Simulation summary

strontium ruthenium arsenide SrRu2As2 in I4/mmm by DFT-r2SCAN → atomic volume 20 Å³ per atom
AlIn3Sb3As in Cm, under uniaxial strain of -0.5% in the [100] direction by DFT-r2SCAN → longest As bond length in the first coordination shell 2.682 Å, average strain perpendicular to the loading direction 0.133 %
Ag-Cu compound Ag5Cu3 in P4/mmm by DFT-r2SCAN → lowest zone-centre optic mode frequency (negative when imaginary) 49.82 cm-1
ilmenite-type CaPbO3 in R-3 by HISS+SOC → calculated minimum vertical band gap 4.072 eV, harmonic mean of the directional hole effective masses 2.733 m_e